| compound | symmetry | system | theory | result |
|---|---|---|---|---|
| 15R-SiC | R3m | V substituting for Si (site 5 of 5), 1 in 35 | HSE | computed occupied-unoccupied gap 2.392 eV; net spin magnetisation per cell 1 Bohr magnetons; largest single-site spin moment (m<sub>max</sub>) 1.010 Bohr magnetons |
| In<sub>2</sub>Al<sub>5</sub>P<sub>3</sub>Sb<sub>4</sub> | #160 | S<sub>P</sub> (next to 1 Al and 3 In), dopant: S, 11.1% | optB88-vdW | computed occupied-unoccupied gap 0.000 eV |